Computed values

Calculations on Sr5RhAg2 [P-1, No. 2] with r2SCAN yield a density of states within about 0.4 eV of the Fermi energy of 0.598 states/eV per atom.